Q: What does rMS-RPBEl give for an ultrathin sheet of monoclinic VTe2 (space group C2/m, No. 12) (1L nanosheet)?
A: The magnetic moment per atom is 0.43 Bohr magnetons per atom.

Q: What does HSE06 give for the NaMgCuF6(11-20) surface (space group P312, No. 149) (10.3 Å thick) (remark: doubtful: the run may have ended in a false, metastable or unconverged electronic or spin state)?
A: The magnetic moment per atom is 0.11 Bohr magnetons per atom.

Task: estimate the rMS-RPBEl result for Zr2Ti2CrN5 (space group I4/mmm).
Answer: magnetic moment per atom 0.27 Bohr magnetons per atom

Task: estimate the PBEsol result for L21 TbPd2Sn.
Answer: magnetic moment per atom 1.49 Bohr magnetons per atom

Task: estimate the r²SCAN result for the (110) surface of CoCr2Se4 (space group C2/m) (10.2 Å film).
Answer: magnetic moment per atom 1.00 Bohr magnetons per atom

Task: estimate the PBEsol result for the (100) surface of UPb2 (space group Cmmm) (9.0 Å film).
Answer: magnetic moment per atom 0.41 Bohr magnetons per atom

Q: What does r²SCAN give for the Co3Si(100) surface (space group I4/mmm, No. 139) (7.1 Å thick)?
A: The magnetic moment per atom is 1.14 Bohr magnetons per atom.

Q: What does HSE12s give for Rh4Co6NiRu (space group P-1) (remark: doubtful: the cell isn't fully relaxed)?
A: The magnetic moment per atom is 1.80 Bohr magnetons per atom.

Q: What does r²SCAN+D3(BJ) give for Mo2NbVSe8 (space group Pmm2, No. 25)?
A: The magnetic moment per atom is 0.12 Bohr magnetons per atom.

Task: estimate the rVV10 result for an ultrathin sheet of PbMnBr4 (space group P2/m, No. 10) (number of layers: 3).
Answer: magnetic moment per atom 0.83 Bohr magnetons per atom

Q: What does TASK give for an ultrathin sheet of MnSnSe4 (space group P2/m, No. 10) (number of layers: 2)?
A: The magnetic moment per atom is 0.50 Bohr magnetons per atom.

Q: What does HSE06+D3(BJ) give for an ultrathin sheet of RuI3 (space group P-31m, No. 162) (1L nanosheet)?
A: The magnetic moment per atom is 0.25 Bohr magnetons per atom.

Q: What does r²SCAN give for a film with its surfaces parallel to the (101) planes of Pt3Ga (t ≈ 9 Å, outermost Pt atoms replaced with Co)?
A: The magnetic moment per atom is 0.54 Bohr magnetons per atom.

Task: estimate the PBEsol result for a film with its surfaces parallel to the (110) planes of FeCoAl2 (t ≈ 8 Å, outermost Co atoms replaced with Pt).
Answer: magnetic moment per atom 0.22 Bohr magnetons per atom

Q: What does r²SCAN+rVV10 give for the CuTa2O6(100) surface (space group P-1, No. 2) (7.3 Å thick) (remark: not the ground state)?
A: The magnetic moment per atom is 0.11 Bohr magnetons per atom.

Task: estimate the r²SCAN result for the (11-20) surface of CoNiCu2 (space group P-6m2) (4.9 Å film).
Answer: magnetic moment per atom 0.62 Bohr magnetons per atom